Calculations on orthorhombic niobium phosphide (Nb2P5) (space group #62) (under biaxial strain of -0.5% in the (001) plane) with SevenNet-0 (machine-learned potential) yield an energy relative to the unstrained cell of 0.475 meV/atom and a mean in-plane stress, positive in tension of -0.949 GPa.
With r2SCAN meta-GGA, we obtain for orthorhombic hafnium titanium nitride (Hf3TiN4) (space group #65) (under biaxial strain of +1% in the (100) plane) a calculated band gap of 0.00 eV.
With DFT (PBE), we obtain for orthorhombic hafnium zirconium niobium nitride (HfZrNbN3) (space group #44) (+1.6% biaxial (001) strain at constant perpendicular cell length) a mean distance to the nearest neighbour of 2.263 Å, a shortest distance from Hf to its first shell of neighbours of 2.236 Å and a longest distance from Hf to its first shell of neighbours of 2.285 Å.
Calculations on trigonal GeSi4C4Sn (space group #156) (+1.5% biaxial (0001) strain at constant perpendicular cell length) with rev-vdW-DF2 yield a mean distance to the nearest neighbour of 2.002 Å, a shortest distance from Ge to its first shell of neighbours of 2.501 Å and a longest distance from Ge to its first shell of neighbours of 2.501 Å.